Computed values

chalcopyrite MgSiP₂ (space group I4̄2d, no. 122), -1.5% [110] uniaxial strain by GGA-PBEsol → effective mass of electrons 0.34 m₀
monoclinic Ge₂Bi₂S₅ (space group Cm, no. 8) by MGGAC (remark: doubtful) → effective mass of electrons 0.30 m₀
monoclinic Ag₂MgSiSSe₃ (space group Cm, no. 8) by GGA-PBEsol → effective mass of electrons 0.14 m₀
trigonal Mg₃HgS₃Te (space group P3m1, no. 156) by r²SCAN → effective mass of electrons 0.20 m₀